Compound, Case, Functional, Remark, Ionization potential [eV]
CdBr2, "sheet, two layers, parallel, Br over a deeper Br", PBEsol+D3, -, 7.32
WSTe, "sheet, two layers, turned 180°, S over W", rev-vdW-DF2, doubtful, 3.36